{"compound": "Sc3RuPd2Ge3", "space_group": "Amm2", "method": "r2SCAN", "absorption of a small sphere in water (400 to 700 nm) [μm²/μm³]": 15, "absorption of a small sphere in water (700 to 1350 nm) [μm²/μm³]": 6.1}